Computed values

Sc2NiP [Amm2]
functional: DFT (PBEsol)
N(E) within ~0.2 eV of E_F: 0.735 states/eV per atom
⟨v_F⟩: 2.406 10⁵ m/s
Voigt–Reuss–Hill shear modulus: 70.18 GPa
VRH-averaged elastic modulus E: 175.9 GPa
Voigt-Reuss-Hill Poisson ratio ν_VRH: 0.253
longitudinal wave velocity of the polycrystalline aggregate: 6.806 km s⁻¹